Computed values

Compound	Symmetry	Case	Theory	Result
LaPd2	P6/mmm, no. 191	in the LaCu2 lattice	PBEsol	(ρλ)_ab 13.25 10⁻¹⁶ Ω m²; out-of-plane (c-axis) ρλ product 14.29 10⁻¹⁶ Ω m²
HfTiCN	P4/mmm, no. 123	in the HfZrCN lattice	PBEsol	(ρλ)_ab 11.60 10⁻¹⁶ Ω m²; out-of-plane (c-axis) ρλ product 10.04 10⁻¹⁶ Ω m²
Ti	P6/mmm	-	PBEsol	(ρλ)_ab 13.19 10⁻¹⁶ Ω m²; out-of-plane (c-axis) ρλ product 15.25 10⁻¹⁶ Ω m²
Pd	Fm-3m	-3% biaxial strain in the (001) plane	PBEsol	(ρλ)_ab 3.846 10⁻¹⁶ Ω m²; out-of-plane (c-axis) ρλ product 4.085 10⁻¹⁶ Ω m²; E_strain 15.09 meV/atom; half-trace of the in-plane stress tensor (compression negative) -5.842 GPa
TiTaNb2	P4mm, no. 99	-	PBEsol	(ρλ)_ab 4.516 10⁻¹⁶ Ω m²; out-of-plane (c-axis) ρλ product 5.535 10⁻¹⁶ Ω m²
Ca2N	R-3m, no. 166	-	r²SCAN	(ρλ)_ab 22.40 10⁻¹⁶ Ω m²; out-of-plane (c-axis) ρλ product 330.1 10⁻¹⁶ Ω m²
TaZrC2	P-4m2, no. 115	-	PBEsol	(ρλ)_ab 13.50 10⁻¹⁶ Ω m²; out-of-plane (c-axis) ρλ product 14.69 10⁻¹⁶ Ω m²
delta′-NbN	P63/mmc	+2% biaxial strain in the (0001) plane, other dimensions held	PBEsol	(ρλ)_ab 23.16 10⁻¹⁶ Ω m²; out-of-plane (c-axis) ρλ product 15.31 10⁻¹⁶ Ω m²; E_strain 21.04 meV/atom; half-trace of the in-plane stress tensor (compression negative) 15.33 GPa
W	Im-3m, no. 229	(111)-plane biaxial strain: +2%, cell clamped out of plane	r²SCAN	(ρλ)_ab 9.579 10⁻¹⁶ Ω m²; out-of-plane (c-axis) ρλ product 9.596 10⁻¹⁶ Ω m²; E_strain 27.29 meV/atom; half-trace of the in-plane stress tensor (compression negative) 13.12 GPa
TiAg	P4/nmm, no. 129	-	r²SCAN	(ρλ)_ab 11.71 10⁻¹⁶ Ω m²; out-of-plane (c-axis) ρλ product 20.44 10⁻¹⁶ Ω m²
fluorite-type CoSi2	-	+1.5% [001] uniaxial strain, lateral dimensions fixed	PBEsol	(ρλ)_ab 9.437 10⁻¹⁶ Ω m²; out-of-plane (c-axis) ρλ product 9.164 10⁻¹⁶ Ω m²; E_strain 2.230 meV/atom; stress along the uniaxial loading direction (positive for tension) 3.736 GPa
Ba2N	R-3m, no. 166	(0001) in-plane biaxial strain of -2.4%	r²SCAN	(ρλ)_ab 24.17 10⁻¹⁶ Ω m²; out-of-plane (c-axis) ρλ product 139.8 10⁻¹⁶ Ω m²; E_strain 8.742 meV/atom; half-trace of the in-plane stress tensor (compression negative) -1.616 GPa
LaMg2Ge2	P-3m1, no. 164	-	PBEsol	(ρλ)_ab 15.43 10⁻¹⁶ Ω m²; out-of-plane (c-axis) ρλ product 15.78 10⁻¹⁶ Ω m²; VRH Poisson's ratio 0.296; longitudinal wave velocity of the polycrystalline aggregate 4.546 km s⁻¹; transverse acoustic velocity v_T in polycrystalline form 2.448 km s⁻¹; Debye temperature (elastic) 280.2 K
fluorite-type LaH2	Fm-3m, no. 225	(001) in-plane biaxial strain of -1%	PBEsol	(ρλ)_ab 16.39 10⁻¹⁶ Ω m²; out-of-plane (c-axis) ρλ product 17.17 10⁻¹⁶ Ω m²; E_strain 0.786 meV/atom; half-trace of the in-plane stress tensor (compression negative) -0.848 GPa
fcc Cu	-	(001) in-plane biaxial strain of -1.5%	PBE	(ρλ)_ab 6.750 10⁻¹⁶ Ω m²; out-of-plane (c-axis) ρλ product 6.634 10⁻¹⁶ Ω m²; E_strain 2.744 meV/atom; half-trace of the in-plane stress tensor (compression negative) -2.362 GPa
α-Ca	-	(001) in-plane biaxial strain of -1.5%	LDA	(ρλ)_ab 12.20 10⁻¹⁶ Ω m²; out-of-plane (c-axis) ρλ product 12.65 10⁻¹⁶ Ω m²